harmonic free energies on optB88-vdW//rev-vdW-DF2 run on an adlayer of NH3 on Pt(111), 1.29 nm² cell (remark: rough, and ignores reactions) finished: equilibrium adsorbate coverage at 200 °C, p(NH3) = 10 Pa = 0.8 per nm², equilibrium adsorbate coverage at 300 °C, p(NH3) = 10 Pa = 0.0 per nm², equilibrium adsorbate coverage at 400 °C, p(NH3) = 10 Pa = 0.0 per nm²
harmonic free energies on rev-vdW-DF2 run on an adlayer of atomic O on Mo/Si-terminated tetragonal MoSi2(110), 1.25 nm² cell (remark: not checked against measurements; rough, and ignores reactions; a lower bound, as no denser layer was counted) finished: equilibrium adsorbate coverage at 200 °C, p(O2) = 10 Pa = 16.8 per nm², equilibrium adsorbate coverage at 300 °C, p(O2) = 10 Pa = 16.8 per nm², equilibrium adsorbate coverage at 400 °C, p(O2) = 10 Pa = 16.8 per nm²
harmonic free energies on r2SCAN+rVV10//rev-vdW-DF2 run on NH3 adsorbed on Ru/Si-terminated CsCl-type RuSi(110), cell cross-section 0.97 nm^2 (remark: not checked against measurements; rough, and ignores reactions) finished: equilibrium adsorbate coverage at 200 °C, p(NH3) = 10 Pa = 0.0 per nm², equilibrium adsorbate coverage at 300 °C, p(NH3) = 10 Pa = 0.0 per nm², equilibrium adsorbate coverage at 400 °C, p(NH3) = 10 Pa = 0.0 per nm²
harmonic free energies on r2SCAN+rVV10//rev-vdW-DF2 run on NH3 adlayer on Al-terminated Al3Ta(110), cell cross-section 1.4 nm^2 (remark: not checked against measurements; rough, and ignores reactions) finished: equilibrium adsorbate coverage at 200 °C, p(NH3) = 10 Pa = 0.0 per nm², equilibrium adsorbate coverage at 300 °C, p(NH3) = 10 Pa = 0.0 per nm², equilibrium adsorbate coverage at 400 °C, p(NH3) = 10 Pa = 0.0 per nm²
harmonic free energies on rev-vdW-DF2 run on an adlayer of NO on Ni/Si-terminated NiSi(010) (axes b < a < c), 1.16 nm² cell (remark: not checked against measurements; rough, and ignores reactions; a lower bound, as no denser layer was counted) finished: equilibrium adsorbate coverage at 200 °C, p(NO) = 10 Pa = 8.7 per nm²
harmonic free energies on r2SCAN+rVV10//rev-vdW-DF2 run on NH3-covered Ni(111), cell cross-section 0.85 nm^2 (remark: not checked against measurements; rough, and ignores reactions) finished: equilibrium adsorbate coverage at 200 °C, p(NH3) = 10 Pa = 0.0 per nm², equilibrium adsorbate coverage at 300 °C, p(NH3) = 10 Pa = 0.0 per nm², equilibrium adsorbate coverage at 400 °C, p(NH3) = 10 Pa = 0.0 per nm²
harmonic free energies on r2SCAN+rVV10//rev-vdW-DF2 run on Si-terminated (210) surface of HfSi (indexed with b < c < a) with a layer of adsorbed Br atoms, cell cross-section 1.07 nm^2 (remark: not checked against measurements; rough, and ignores reactions) finished: equilibrium adsorbate coverage at 200 °C, p(Br2) = 10 Pa = 8.4 per nm², equilibrium adsorbate coverage at 300 °C, p(Br2) = 10 Pa = 7.5 per nm², equilibrium adsorbate coverage at 400 °C, p(Br2) = 10 Pa = 7.5 per nm²
harmonic free energies on rev-vdW-DF2 run on atomic chlorine overlayer on the Si/Ti-terminated (131) surface of C54-phase TiSi2 (a < b < c setting), cell cross-section 1.11 nm^2 (remark: not checked against measurements; rough, and ignores reactions; a lower bound, as no denser layer was counted) finished: equilibrium adsorbate coverage at 200 °C, p(Cl2) = 10 Pa = 10.9 per nm², equilibrium adsorbate coverage at 300 °C, p(Cl2) = 10 Pa = 10.0 per nm², equilibrium adsorbate coverage at 400 °C, p(Cl2) = 10 Pa = 10.0 per nm²
harmonic free energies on optB88-vdW//rev-vdW-DF2 run on NH3-covered Ru(0001), cell cross-section 1.02 nm^2 (remark: rough, and ignores reactions) finished: equilibrium adsorbate coverage at 200 °C, p(NH3) = 10 Pa = 1.0 per nm², equilibrium adsorbate coverage at 300 °C, p(NH3) = 10 Pa = 0.0 per nm², equilibrium adsorbate coverage at 400 °C, p(NH3) = 10 Pa = 0.0 per nm²
harmonic free energies on r2SCAN+rVV10//rev-vdW-DF2 run on NH3-covered Rh(211), cell cross-section 1.07 nm^2 (remark: rough, and ignores reactions) finished: equilibrium adsorbate coverage at 200 °C, p(NH3) = 10 Pa = 0.9 per nm², equilibrium adsorbate coverage at 300 °C, p(NH3) = 10 Pa = 0.9 per nm², equilibrium adsorbate coverage at 400 °C, p(NH3) = 10 Pa = 0.0 per nm²
harmonic free energies on rev-vdW-DF2 run on CO adlayer on Si-terminated Mo5Si3(110), cell cross-section 1.01 nm^2 (remark: not checked against measurements; rough, and ignores reactions) finished: equilibrium adsorbate coverage at 200 °C, p(CO) = 10 Pa = 4.0 per nm², equilibrium adsorbate coverage at 300 °C, p(CO) = 10 Pa = 1.0 per nm², equilibrium adsorbate coverage at 400 °C, p(CO) = 10 Pa = 1.0 per nm²
harmonic free energies on optB88-vdW//rev-vdW-DF2 run on N/Ir(111) adlayer system with atomic N, cell cross-section 1.03 nm^2 (remark: rough, and ignores reactions) finished: equilibrium adsorbate coverage at 200 °C, p(N2) = 10 Pa = 0.0 per nm², equilibrium adsorbate coverage at 300 °C, p(N2) = 10 Pa = 0.0 per nm², equilibrium adsorbate coverage at 400 °C, p(N2) = 10 Pa = 0.0 per nm²